{"formula": "substrate-free ZrO₂ film with a thickness of 6 cation layers, cut parallel to the (100) plane of the polar Pca21 crystal", "case": "c-polar, 1×2 surface cell (51 Å²), clean faces, 1 Nb_Zr + 1 N_O, both at the outermost cation layer", "xc": "PBEsol on r2SCAN+rVV10 geometries", "remark": "not checked against measurements", "Nb doping energy relative to monoclinic NbON as reactant and monoclinic ZrO₂ as product [eV per Nb]": -0.102, "vacuum-level step change ΔΔE_vac (doped minus undoped, dopant side minus opposite side) [eV]": -0.19}